First-principles data

Within r²SCAN, AlPtCu4 in F-43m, No. 216 (at the lattice parameters of MgPtCu4) is found to have a density of states within about 0.2 eV of the Fermi level of 0.359 states/eV per atom, a Drude plasma energy (mean over directions) of 5.388 eV and a resistivity times mean free path, ρλ (mean over directions) of 11.47 10⁻¹⁶ Ω m². Within PBE0, Cd2Zn3S4Se in I-4m2, No. 119 is found to have a lowest optical phonon at the zone centre (negative if imaginary) of 38.67 cm⁻¹. Within HSE06, SrAg2Se2 in I4/mmm, No. 139 is found to have a computed smallest direct gap of 1.335 eV and an energy relative to the P-3m1 structure of 93.68 meV/atom. Zr5CN4 in P-6m2 was studied in PBEsol, where its phonon-limited resistivity at 300 K equals 63 μΩ cm.